DFT results

We ran MACE-MPA-0 (machine-learned potential) on Sr3BeN2O (P4/mmm) and found that its elastic constant C44 is 24.95 GPa, its Poisson's ratio (Hill average) is 0.285, its longitudinal speed of sound in a polycrystal is 5.468 km/s, its transverse speed of sound in a polycrystal is 2.997 km/s and its elastic Debye temperature is 384.6 K.
When RbLiSnCl6 (P312) is calculated with WC (remark: doubtful: it includes the strain energy of another functional's geometry), the energy of formation is -1.46 eV per atom.
We ran HSE12s on BaNiO2 (Cmcm) and found that its computed widest gap near the Fermi level is 3.542 eV and its computed gap between filled and empty levels is 3.542 eV.
We ran PBEsol on Ag incorporated on the Ir sublattice (Ag(Ir)) (site 1 of 2) in W2Ir3Co3 (Amm2) (1 out of 12) and found that its density of states within about 0.4 eV of the Fermi level is 0.745 states/eV per atom, its spin polarisation near the Fermi level is -3.53 %, its net spin moment of the cell is 3.61 μB and its largest spin moment on one atom is 0.799 μB.
We ran HSE06 on Ti4RuAlN2 (P-6m2) and found that its density of states within about 0.4 eV of the Fermi level is 0.413 states/eV per atom.
We ran r2SCAN on Ba4IrCuZn2(11-20) (P-6m2) (11.1 Å thin film) and found that its computed band gap is 0.00 eV.
When neutral antisite Te on the Sb sublattice (Te(Sb)) in AuSbTe2 (Cmmm) (32 atoms/cell) is calculated with MVS, the density of states within about 0.4 eV of the Fermi level is 0.415 states/eV per atom.
When Ta incorporated on the Hf sublattice (Ta(Hf)) in HfPt2Ni (P4/mmm) (1 out of 8) is calculated with SOGGA, the density of states within about 0.4 eV of the Fermi level is 0.469 states/eV per atom.
When Pb incorporated on the Al sublattice (Pb(Al)) in Ti4AlN3 MAX phase (with 12.5% lead) is calculated with LDA, the computed gap between filled and empty levels is 0.000 eV.
When the (101) surface of ScV2Ga4 (I4/mmm) (12.0 Å film) is calculated with PET-OMAD-S (machine-learned potential), the surface energy is 1.59 J/m².
When Sc3FeIn3Ge2 (P31m) is calculated with HSE06, the density of states within about 0.4 eV of the Fermi level is 0.201 states/eV per atom.
We ran PBEsol on La2Pd3AgP4 (P-4m2) and found that its density of states within about 0.4 eV of the Fermi level is 0.342 states/eV per atom, its shear modulus (Hill average) is 50.32 GPa, its Young's modulus (Hill average) is 133.8 GPa, its elastic constant C11 is 192.3 GPa, its elastic constant C12 is 95.82 GPa and its elastic constant C13 is 100.3 GPa.